DFT results

With r2SCAN+U, we obtain for rhombohedral RbHg2UI6 in R-3 a formation energy per atom of -0.8 eV per atom.